[LDA] Hf-Ti-Ni compound Hf2TiNi (P4/mmm, #123), (110) face, 11.0-Å-thick slab (remark: doubtful: it includes the strain energy of another functional's geometry): surface energy γ = 1.94 J/m2
[PBEsol] (11-20) silver aluminium diselenide surface (R-3m, #166), 7.4-Å-thick slab: conduction band minimum below the vacuum level = 4.13 eV
[MACE-MPA-0 (machine-learned potential)] Ir-Co compound Ir3Co (Pmmm, #47), neutral iridium vacancy (next to 2 Co and 10 Ir), 32-atom host supercell, Ir-rich regime: ΔE_f = 2.11 eV
[PBEsol] Y-Pd-Al compound YPd4Al3 (R-3m, #166), neutral aluminum vacancy (7-fold site), 32-atom supercell: average DOS within approximately ±0.4 eV of the Fermi level = 0.447 states/eV per atom
[HSE06] LaRh2Si2N (I4/mmm), O substituting for N, 1 in 5: average DOS within approximately ±0.4 eV of the Fermi level = 0.271 states/eV per atom
[r²SCAN+SOC] Ca-Cu-In compound CaCu4In (F-43m, #216), neutral calcium on the indium site, 24-atom supercell: average DOS within approximately ±0.4 eV of the Fermi level = 0.359 states/eV per atom
[BEEF-vdW] lanthanum rhodium zinc germanide (La2Rh3ZnGe4) (P-4m2, #115), neutral zinc on the rhodium site (4-fold site), 30-atom cell, chemical potentials of the pure elements (remark: doubtful: it includes the strain energy of another functional's geometry): ΔE_f = 0.42 eV
[PET-OMat-S (machine-learned potential)] Ta-Mo compound Ta3Mo2 (I4/mmm, #139), neutral hydrogen interstitial defect, 25-atom host supercell, Mo-rich regime: ΔE_f = -0.31 eV
[AM05] barium chromate(VI) (I41/amd, #141), (110) face, 5.6-Å-thick slab: conduction band minimum below the vacuum level = 3.45 eV
[PBEsol] Cu2GeSeTe2 (Cm): cell volume per atom = 24.4 Å³ per atom
[GW (G0W0 from r²SCAN)] BaSrLa2Cu2S6 (Amm2): optical absorption threshold at 10 per micron = 3.529 eV, spectral reflectance at 589 nm = 19.88 %, index of refraction at 589 nm = 2.609, imaginary refractive index (589 nm) = 0.000, index of refraction at 193 nm = 2.597, imaginary refractive index (193 nm) = 1.421
[r²SCAN+SOC] Sc4Ru3Pd (P4/mmm), Cu substituting for Pd, 1 in 4: average DOS within approximately ±0.4 eV of the Fermi level = 0.507 states/eV per atom